- Sc4Se3Te3 in P2/m: PBE+D3(BJ) density 5.118 g/cm³, mean distance to the nearest neighbour 2.705 Å, lattice constant a 6.841 Å, lattice constant b 3.947 Å, lattice constant c 9.844 Å, β of the conventional cell 102.6 °
- orthorhombic Pb2BiTaO6 in #38, -2.25% biaxial strain in the (001) plane: PBEsol (remark: doubtful) hole mass (harmonic mean over directions) 0.847 m_e